Simulation summary

When a Zn atom (bonded to 4 O; 3.78 Å from the defect) at interstitial H (charge -1; as a hydroxyl; nearest metals In at 2.7 Å, In at 2.7 Å, In at 2.9 Å, In at 3.1 Å and Zn at 3.1 Å) in amorphous ternary oxide containing indium and zinc in a mole ratio of 1 to 1 is calculated with DFT (r2SCAN) (remark: not checked against measurements; a learned potential made the glass; it may ionize in a larger cell; metals trap two of the electrons, and in HSE06 such forms are almost never as stable as charge +1; includes a lasting rearrangement of the glass; without the cell's charged background, about 0.2 eV higher per unit of positive charge; with the core hole its sign may differ), the initial-state Zn 1s binding-energy shift (relative to its element's mean in the defect-free film) is -0.21 eV and the initial-state Zn 1s binding-energy shift (relative to the same atom without the defect) is -0.16 eV.

We ran DFT (PBEsol) on Hf0.5Zr0.5O2:Ce (Pca2₁, Ce on 12.5% of cation sites) ((001) film, 0% epitaxial strain, one Hf14Zr14Ce4O64 SQS supercell) (remark: not checked against measurements) and found that its mean static permittivity (at fixed strain) is 27.1, its static permittivity normal to the film (at fixed strain) is 28.9, its mean optical permittivity is 5.67, its static permittivity along the long axis a (at fixed strain) is 23.5, its static permittivity along b (at fixed strain) is 28.8 and its static permittivity along the polar axis c (at fixed strain) is 28.9.

When a surface Mo atom (bonded to H, 2 O and 10 Mo; 1.1 Å below the adsorbate-free surface's top heavy atom) beside reacted SiH3(NMe2) (split into C2H8NSi (on Mo and O) and H (on Mo)) on O(2×1)/Mo(110) with threefold-hollow adsorption at θ_O = 0.5 (coverage 0.89 × 10¹⁴ cm⁻²) is calculated with RPBE ΔSCF on r2SCAN+rVV10 geometries (remark: its lab check passed, but had no case like this; other products may be lower), the core-level Mo 3d5/2 binding energy (from the Fermi level, calibrated to one measured line) is 228.27 eV and the core-level Mo 3d5/2 binding-energy shift (relative to the substrate's own line) is 0.37 eV.

We ran DFT (r2SCAN) on C_O-Si_Al in corundum (alumina) (defect charge of -1) (remark: such values missed their lab check, which had only other elements) and found that its initial-state Al 2p binding-energy shift from the perfect crystal (one atom 2.2 Å from the defect's centre) is -1.40 eV, its initial-state Al 2p binding-energy shift from the perfect crystal (one atom 2.4 Å from the defect's centre) is -1.51 eV, its initial-state Al 2p binding-energy shift from the perfect crystal (one atom 2.6 Å from the defect's centre) is -1.35 eV and its initial-state Al 2p binding-energy shift from the perfect crystal (one atom 3.2 Å from the defect's centre) is -0.39 eV.

When the dissociation step *CHCHCCCH → *CHCHC + *CHC on the (111) facet of NiSi terminated by both Ni and Si is calculated with optB88-vdW//rev-vdW-DF2 (remark: the same calculation in rev-vdW-DF2 missed its lab check; no saddle was found on the path), the energy of the proposed path's top above the adsorbed reactant is 1.71 eV.

When an O atom (bonded to 1 In and 2 Ga; 3.68 Å from the defect) at interstitial H (charge -1; as H on metal; nearest metals Ga at 1.5 Å, Ga at 2.5 Å, Zn at 2.8 Å, Ga at 3.3 Å and Ga at 3.4 Å) in low-density a-InGaZnO4 model with ρ = 5.53 g·cm⁻³ is calculated with DFT (r2SCAN) (remark: such values missed their lab check; a learned potential made the glass; usually not the lowest form at this charge; includes a lasting rearrangement of the glass), the quadrupole coupling C_Q of ¹⁷O is 5.46 MHz and the field-gradient asymmetry η is 0.69.

When an inhibitor layer of methanesulfonic acid (bound by MeSO3H + OH* → CH3SO3* + H2O) on a-HfO2 with an OH site density of 6.7 sites/nm² (surface cell area 1.19 nm²) is calculated with optB88-vdW//r2SCAN+rVV10 (remark: r2SCAN+rVV10 missed its lab check on layers' densities and losses; one patch of a glass that a learned potential made), the reaction energy per added molecule (from 0 to 0.8 per nm²) is -1.28 eV, the reaction energy per added molecule (from 0.8 to 1.7 per nm²) is -1.04 eV, the reaction energy per added molecule (from 1.7 to 2.5 per nm²) is -1.26 eV, the reaction energy per added molecule (from 2.5 to 3.3 per nm²) is -0.87 eV, the reaction energy per added molecule (from 3.3 to 4.2 per nm²) is -0.36 eV and the reaction energy per added molecule (from 4.2 to 5 per nm²) is 0.02 eV.

When the ligand transfer F* + AlCl(CH3)2 → CH3* + AlFCl(CH3), which hands CH3 to a top In atom (originally bonded to 6 F) on InF3(01-12) (1.17 nm² cell) is calculated with RPBE//r2SCAN+rVV10 (remark: not checked against measurements), the adsorption energy before reaction (negative if bound) is -1.20 eV, the reaction energy (from the separated reactants to the separated products) is -0.48 eV, the reaction energy (from the separated reactants to the adsorbed products, before desorption) is -0.89 eV and the desorption energy of the gaseous product is 0.41 eV.

We ran DFT (r2SCAN) on V_O-H_i in monoclinic zirconia (space group P21/c, no. 14) (charge -1, at a 4-fold site of O, C1 symmetry, local vibrational mode: the highest of 2) (remark: the structure may be metastable in r2SCAN) and found that its share of the mode's kinetic energy (on the defect's H) is 0.98.

We ran optB88-vdW//rev-vdW-DF2 on CCHCHCHC adsorbed on Ru(0001) precovered with 9.8 O per nm² (1.02 nm² cell) (remark: the same calculation in rev-vdW-DF2 missed its lab check on clean surfaces) and found that its formation energy (against CH4(g) and H2(g)) is 5.54 eV and its change in adsorption energy from the clean surface (positive if weaker) is 1.59 eV.

When the reaction O-H* + Hf(MeCp)2Me(OMe) → O-Hf(MeCp)2Me* + MeOH (Hf(MeCp)2Me(OMe) = methoxo(methyl)bis(methylcyclopentadienyl)hafnium) at a full inhibitor layer of trimethoxy(propyl)silane (bound by Si(nPr)(OMe)3 + H* → SiC5H13O2* + CH4O; 2.8 per nm²) on a-SiO2 with an OH site density of 4.1 sites/nm² (surface cell area 1.45 nm², p = 10 Pa) is calculated with transition-state theory on rev-vdW-DF2//r2SCAN+rVV10 (remark: not checked against measurements; from a constrained structure, not a true saddle; one patch of a glass that a learned potential made; the slab has a lower form; with estimated vibrations), the log10 of the rate constant of the reaction from the adsorbed state in s⁻¹ (250 °C) is -34.1.

When the dissociation of adsorbed CH3CHCH2 into adsorbed CH3CHCH and H on W(110) is calculated with harmonic transition-state theory on optB88-vdW//rev-vdW-DF2 (remark: the same calculation in rev-vdW-DF2 missed its lab check on barriers), the log10 of the forward rate constant in s⁻¹ (200 °C) is 11.0, the log10 of the forward rate constant in s⁻¹ (300 °C) is 11.4, the log10 of the forward rate constant in s⁻¹ (400 °C) is 11.7, the log10 of the backward rate constant in s⁻¹ (300 °C, per site at unit coverages) is 4.9 and the log10 of the reaction probability per collision from the gas (300 °C) is 0.0.

We ran PBEsol ΔSCF on r2SCAN+rVV10 geometries on a surface Si atom (bonded to 3 Si, and to N of the adsorbate; 0.3 Å below the adsorbate-free surface's top heavy atom; one of 2 alike) beside intact adsorbed Al(NMe2)3 on bare Si(100), with buckled dimers (p(2×2)) (coverage 0.85 per nm²) (remark: its lab check passed, but had no case like this) and found that its core-level Si 2p3/2 binding energy (from the vacuum level of the adsorbate-free surface, calibrated to one measured line) is 104.87 eV and its core-level Si 2p3/2 binding-energy shift (relative to the substrate's own line) is 0.53 eV.

We ran r2SCAN+rVV10 on the reaction RuO4 → RuO3* + O* at a full inhibitor layer of pivalic acid (bound by tBuCOOH → C5H9O2* + ½ H2; 3.4 per nm²), less one molecule per cell, on bare (111) face of copper (surface cell area 1.48 nm²) (remark: not checked against measurements; the inhibitors move aside, over an unknown barrier) and found that its transition-state energy (relative to the separated reactants) is -3.23 eV, its activation barrier (from the adsorbed state) is 0.87 eV, its shift of the transition-state energy by the inhibitor (inhibited less uninhibited surface, each at its best site) is -0.42 eV and its reaction energy (from the separated reactants to the adsorbed products) is -3.44 eV.

When the dissociation of adsorbed CF2 into adsorbed CF and F on Rh(111) is calculated with RPBE//rev-vdW-DF2, the activation barrier from the adsorbed reactant is 0.43 eV.

When the reaction H* + H* → H2(g) (recombinative desorption) at two neighbouring top atoms (Ga-H and Ga-H) on H-covered GaN(0001) (H on three top atoms in four, 1.05 nm² cell) is calculated with transition-state theory on rev-vdW-DF2//r2SCAN+rVV10 (remark: r2SCAN+rVV10 missed its lab check on barriers), the log10 of the rate constant of crossing the barrier in s⁻¹ (700 °C) is 2.1, the log10 of the rate constant of crossing the barrier in s⁻¹ (900 °C) is 4.2 and the log10 of the rate constant of crossing the barrier in s⁻¹ (1100 °C) is 5.8.

We ran ωB97M-V/SMD//B3LYP-D4 with no outer waters on aqueous [Cu(C2H4NO2)(H2O)3]⁺ (square pyramidal, doublet, ligand bound by 1 O on N and 1 carbonyl O, protonated at amide N; ligand, in any protonation state: acetohydroxamate) and found that its Wiberg bond order from Cu to the ligand's O on N is 0.28, its Wiberg bond order from Cu to the ligand's carbonyl O is 0.23, its lowest Wiberg bond order from Cu to water is 0.06 and its highest Wiberg bond order from Cu to water is 0.16.

We ran DFT (r2SCAN) on an O atom (bonded to 1 Ga and 3 Zn at 1.89 to 2.13 Å) in amorphous Ga-Zn oxide (Ga:Zn = 1:1) (defect-free, quenched sample 1) (remark: such values missed their lab check; a learned potential made the glass) and found that its quadrupole coupling C_Q of ¹⁷O is -2.43 MHz and its field-gradient asymmetry η is 0.84.

We ran LAK on r2SCAN geometries on the F-43m InP host with magnesium incorporated at 3.7% of the indium lattice positions (7.3×10²⁰ cm⁻³) (periodically arranged neutral impurities, cell dimensions from r2SCAN+rVV10 for the undoped crystal, no spin-orbit interaction) (remark: not checked against measurements) and found that its number of free holes per dopant is 1.

We ran r2SCAN + transition-state theory with r2SCAN vibrations on Ru vacancy in RuAl (space group Pm-3m) (remark: this method missed its lab check on diffusion in compounds; uses lower magnetic states in which it wasn't relaxed) and found that its log10 of the defect's own diffusion coefficient in cm²/s at 300 °C is -20.5.

We ran DD-RSH-CAM on the point defect W_Sc in cubic scandium oxide (space group Ia-3, no. 206) (lattice site of multiplicity 8 and Wyckoff letter a, bonded to 6 O, bond lengths averaging 2.12 Å) and found that its distance from the W atom to its nearest neighbour, O (charge +3) is 1.91 Å, its displacement of the W atom from the lattice site (charge +3) is 0.00 Å, its distance from the W atom to its nearest neighbour, O (charge +2) is 1.97 Å, its displacement of the W atom from the lattice site (charge +2) is 0.00 Å, its distance from the W atom to its nearest neighbour, O (charge +1) is 2.02 Å and its displacement of the W atom from the lattice site (charge +1) is 0.00 Å.

We ran r2SCAN molecular dynamics on the recoil ejection of NH from the surface of β-Si3N4(0001) with 6.0 Si-H and 6.0 NH per nm² (recoil: 11.21 eV to whole NH, direction: outward normal, N-Si bonds to surface: 2, depth of group's N below highest atom: 1.22 Å, cell: 1.50 nm², temperature: 0 K, one trajectory) and found that its gain in potential energy (at 4.62 fs) is 2.01 eV, its gain in potential energy (at 10.03 fs) is 5.00 eV, its gain in potential energy (at 16.78 fs) is 6.39 eV, its gain in potential energy (at 24.39 fs) is 7.16 eV, its gain in potential energy (at 35.98 fs) is 8.30 eV and its gain in potential energy (at 52.7 fs) is 9.42 eV.

When N(ads) on TiN(100), mixed N–Ti termination (supercell area of 1.07 nm²) is calculated with rev-vdW-DF2 (remark: the surface itself rearranges), the work function (9.3 per nm²) is 5.69 eV, the mean Bader charge per adsorbate (9.3 per nm²) is -0.78 e, the work function (11.2 per nm²) is 5.32 eV and the mean Bader charge per adsorbate (11.2 per nm²) is -0.83 e.

We ran harmonic transition-state theory on r2SCAN+rVV10//rev-vdW-DF2 on the reaction Ni(tmeda)Cl2* → Ni(tmeda)Cl* + Cl* on Ni-terminated δ-Ni2Si(100) (axes b < a < c) (tmeda: tetramethylethylenediamine) (remark: the same calculation in rev-vdW-DF2 missed its lab check on barriers; may be bound too weakly, as this method favours another spin) and found that its log10 of the forward rate constant in s⁻¹ (200 °C) is 13.0, its log10 of the forward rate constant in s⁻¹ (300 °C) is 13.1, its log10 of the forward rate constant in s⁻¹ (400 °C) is 13.1, its log10 of the backward rate constant in s⁻¹ (300 °C, per site at unit coverages) is -0.2 and its log10 of the reaction probability per collision from the gas (300 °C) is 0.0.